Calculated properties

RhCo3Ni2 (space group P3m1), (11-20) slab, 5.1 Å film / DFT (PBEsol) / net spin moment 1.31 μB/atom
AuAgIn (space group I4mm), (110) slab, 10.1 Å film / r2SCAN+SOC (remark: doubtful: it includes the strain energy of another functional's geometry) / surface energy per unit area 0.50 J/m2
HfRhAs (space group Pnma) / AM05 (remark: doubtful: it includes the strain energy of another functional's geometry) / E_f -1.00 eV/atom
RuB2, (110)-oriented slab, about 7 Å thick, with C for the outermost B / HSE06 hybrid DFT / computed E_gap 0.00 eV
MgZrPdZn (space group F-43m), neutral Mg vacancy, 32-atom cell / HISS / density of states within about 0.4 eV of the Fermi energy 0.403 states/eV per atom
InAl5As6 (space group C2) / PET-OMAD-S (machine-learned potential) (remark: without LO-TO splitting) / maximum zone-center phonon frequency (no LO-TO splitting) 360 cm-1
Co4Ni (space group Immm), (010) slab, 7.0 Å film / TM / net spin moment 1.54 μB/atom
Rb2OsF2Cl4 (space group C2/m) / DFT (PBEsol) / largest single-site spin moment (m_max) 1.056 Bohr magnetons